Computed values

* 4H-silicon carbide (P63mc, #186), Ti replacing C, 4H, Ti_C(h) in an off-center, vacancy–interstitial-complex-like geometry, charge +1, 1 unpaired electron: DFT (PBEsol) (remark: from a small supercell, whose images affect the defect strongly) on-site force constant of Ti (softest direction) 19.0 eV/Å², on-site force constant of Ti (intermediate direction) 28.7 eV/Å², on-site force constant of Ti (stiffest direction) 28.8 eV/Å²